Simulation summary

At the DFT (r2SCAN) level, Th3Si4 (space group Immm, no. 71) shows a formation energy per atom of -0.7 eV atom⁻¹.
At the DFT (r2SCAN) level, AlPd5I2 (space group I4/mmm, no. 139) shows a density ρ of 7.94 g/cm³, an energy relative to competing phases of 4 meV atom⁻¹, an atomisation energy per atom of 3.77 eV atom⁻¹ and a total DOS at the Fermi energy of 0.26 per eV per atom. Experiment gives it a density of 8.405 g/cm³ (single crystal, X-ray density, X-ray diffraction).
According to r2SCAN+rVV10, Pb2Bi23MnThTeSe18S3 (space group P1) has a formation energy per atom of -0.4 eV atom⁻¹.
At the r2SCAN+rVV10 level, BiCs2F7 (space group Fmm2, no. 42) shows a formation energy per atom of -2.5 eV atom⁻¹.
At the hybrid DFT (HSE06) level, V4Ga3FeLa8O24 (space group P-1, no. 2) shows a net magnetization of 0.1 μ_B/atom.
According to DFT (r2SCAN), CrTiC2 (space group R-3m, no. 166) has a density ρ of 5.45 g/cm³, an energy relative to competing phases of 66 meV atom⁻¹, an atomisation energy per atom of 6.27 eV atom⁻¹ and a total DOS at the Fermi energy of 0.49 per eV per atom.
At the DFT (r2SCAN) level, a dilute solid solution of barium in Ag35Ba (space group P-6m2, no. 187) shows a dopant solution energy of 0.96 eV, an E_sol(dopant) at the solubility limit of 2.01 eV and a solute misfit volume ΔV of 25.4 Å³.
According to DFT (r2SCAN), W6Th2BaSi6C3 (space group Cmmm, no. 65) has a net magnetization of 0.0 μ_B/atom.